Simulation summary

Calculations on SnVO4 [Cmmm] with vdW-DF-C09 (remark: doubtful: it includes the strain energy of another functional's geometry) yield a formation energy from the elements of -2.1 eV/atom.

Calculations on Ga2AlRh3Th3 [Amm2] with GGA-PBEsol yield a formation energy from the elements of -0.9 eV/atom.

With LDA, we obtain for Si3C2Sn [Cmc2_1] a formation energy from the elements of 0.3 eV/atom.

With GGA-PBEsol, we obtain for a sheet of W2S3Se [Cm] (1 layer) (remark: doubtful: it includes the strain energy of another functional's geometry) a formation energy from the elements of -0.8 eV/atom.

With MACE-MPA-0+D3(BJ) (machine-learned potential), we obtain for In3Sb3SeTe8 [Cm] a formation energy from the elements of -0.2 eV/atom.

With GGA-PBEsol, we obtain for RbCs3Br2I2 [R-3m] a formation energy from the elements of -1.8 eV/atom.

With MACE-MPA-0 (machine-learned potential), we obtain for SnSi [P1] (remark: doubtful) a formation energy from the elements of 0.2 eV/atom.

Calculations on orthorhombic PbCsBr3 [Pnma] with GGA-PBEsol yield a formation energy from the elements of -1.4 eV/atom.

Calculations on MnP-type NiSi [Pnma] with RPBE (remark: doubtful: it includes the strain energy of another functional's geometry) yield a formation energy from the elements of -0.4 eV/atom. Experiment gives NiSi (Pnma) a formation enthalpy of -89.6 kJ/mol (298 K).

Calculations on a nanosheet of Ga6Te3SeS2 with MACE-MPA-0 (machine-learned potential) yield a formation energy from the elements of -0.5 eV/atom.

Calculations on AgMgN [Pnma] with PET-OMAD-S (machine-learned potential) yield a formation energy from the elements of 0.0 eV/atom.

Calculations on Nb4AsP3 [C2] with LDA (remark: doubtful: it includes the strain energy of another functional's geometry) yield a formation energy from the elements of -1.0 eV/atom.

Calculations on Sn2TiS4Se2 [C2/m] with PET-OMat-S (machine-learned potential) (remark: doubtful: it includes the strain energy of another functional's geometry) yield a formation energy from the elements of -0.6 eV/atom.

With SevenNet-l3i5+D3(BJ) (machine-learned potential), we obtain for RbK2B2Ta3O12 [Amm2] a formation energy from the elements of -2.7 eV/atom.

With RPBE, we obtain for AlInSe3 [R32] (remark: doubtful: it includes the strain energy of another functional's geometry) a formation energy from the elements of -0.5 eV/atom.

Calculations on Pd3K2Te4 [Fddd] with MACE-MPA-0 (machine-learned potential) yield a formation energy from the elements of -0.6 eV/atom.